Calculated properties

Compound	Symmetry	Functional	Transverse speed of sound in a polycrystal [km/s]	Elastic Debye temperature [K]
intermetallic ZrSc2Ir6Co3	C2/m, no. 12	PET-OMat-S (machine-learned potential)	2.663	362.6
Cd2BiSbO6	R3, no. 146	DFT-PBEsol	2.205	309.1
cadmium aluminum indium oxide (Cd2AlIn3O8)	R-3m, no. 166	DFT-PBEsol	2.795	397.8
Ba2Mg2Au2SiGe3	C2, no. 5	PET-MAD-S 1.6 (machine-learned potential)	2.401	279.0
TiWRu3Co2Ni	I212121, no. 24	PET-OMat-S (machine-learned potential)	3.077	434.9
Ta3NbNi2Si4	Cm	MACE-MPA-0 (machine-learned potential)	3.601	494.0
calcium lanthanum tantalum oxide (Ca2LaTaO6)	C2/m, no. 12	DFT-PBEsol	2.989	413.4
Al9Ni4Pt2	R3	MACE-MPA-0 (machine-learned potential)	3.474	469.7
intermetallic TaTiCo4Al10	C2/m, no. 12	DFT-PBEsol	3.438	476.5
Ti4Hf2Ir4Co2AlGa3	Fmm2, no. 42	PET-OMat-S (machine-learned potential)	2.077	280.8
Cd4HgS2TeSe2	Cm	PET-OMAD-S (machine-learned potential)	1.592	176.1
tantalum titanium silicide (TaTi3Si4)	Cmc21, no. 36	PET-OMAD-S (machine-learned potential)	4.031	544.1